DFT results

## 3C-SiC, B<sub>Si</sub>-Al<sub>Si</sub>, 3C polytype, charge -1, spin 1/2, about Cs symmetry, nucleus: C with 3 Si at 1.85 to 1.86 Å and 1 Al at 1.96 Å, 3.28 Å from the atom with the most spin, mean of 2 alike
r2SCAN on HSE06 geometries results
remark: in a test radical the isotropic part was over 25% off the all-electron value
isotropic ¹³C hyperfine coupling constant: 6.97 MHz
¹³C anisotropic hyperfine parameter b (A∥ = a + 2b): 3.79 MHz

## diamond (C), Ag<sub>C</sub> center, charge -1, spin 1, about C3v symmetry, nucleus: C with 4 C at 1.47 to 1.56 Å, 2.64 Å from the atom with the most spin, mean of 3 alike
r2SCAN on HSE06 geometries results
remark: in a test radical the isotropic part was over 25% off the all-electron value
isotropic ¹³C hyperfine coupling constant: -8.69 MHz
¹³C anisotropic hyperfine parameter b (A∥ = a + 2b): 0.43 MHz

## alpha-quartz SiO<sub>2</sub>, Na<sub>i</sub>-C<sub>Si</sub>, charge 0, spin 1/2, about C1 symmetry, nucleus: C with 3 O at 1.32 to 1.38 Å, part of the defect and with the most spin
r2SCAN on HSE06 geometries results
remark: in a test radical the isotropic part was over 25% off the all-electron value
isotropic ¹³C hyperfine coupling constant: 520 MHz
¹³C anisotropic hyperfine parameter b (A∥ = a + 2b): 74.2 MHz

## monoclinic ZrO<sub>2</sub>, La<sub>Zr</sub>-C<sub>O</sub>, charge 0, spin 1/2, on the O site with 4 Zr at a mean 2.21 Å, about C1 symmetry, nucleus: C with 1 O at 1.39 Å, 3 Zr at 2.15 to 2.54 Å and 1 La at 2.57 Å, part of the defect and with the most spin
DD-PBE0 on HSE06 geometries results
isotropic ¹³C hyperfine coupling constant: 33.7 MHz
¹³C anisotropic hyperfine parameter b (A∥ = a + 2b): 53.1 MHz
Voronoi spin population of the atom: 0.578 electrons

## cubic BN, v<sub>B</sub>-C<sub>B</sub>, charge +1, spin 3/2, about Cs symmetry, nucleus: C with 4 N at 1.45 to 1.52 Å, part of the defect, 4.08 Å from the atom with the most spin
hybrid DFT (HSE06) results
isotropic ¹³C hyperfine coupling constant: -5.33 MHz
¹³C anisotropic hyperfine parameter b (A∥ = a + 2b): 0.62 MHz
Voronoi spin population of the atom: -0.006 electrons
integrated s spin density inside the atomic PAW sphere: -0.002 electrons
p-projected spin magnetization within the atom's PAW sphere: -0.009 electrons

## monoclinic HfO<sub>2</sub> (No. 14), Ta<sub>Hf</sub>-C<sub>O</sub>, charge +2, spin 1/2, on the O site with 3 Hf at a mean 2.08 Å, about C1 symmetry, nucleus: C with 1 O at 1.44 Å, 1 Ta at 2.05 Å and 1 Hf at 2.28 Å, part of the defect and with the most spin
DD-PBE0 on HSE06 geometries results
isotropic ¹³C hyperfine coupling constant: 82.0 MHz
¹³C anisotropic hyperfine parameter b (A∥ = a + 2b): 62.0 MHz
Voronoi spin population of the atom: 0.678 electrons

## aluminum nitride (AlN), Zr<sub>Al</sub>-C<sub>N</sub>, charge +1, spin 1/2, about C3v symmetry, nucleus: C with 3 Al at 1.97 Å and 1 Zr at 2.10 Å, part of the defect and with the most spin
r2SCAN on HSE06 geometries results
remark: in a test radical the isotropic part was over 25% off the all-electron value
isotropic ¹³C hyperfine coupling constant: 93.6 MHz
¹³C anisotropic hyperfine parameter b (A∥ = a + 2b): 60.0 MHz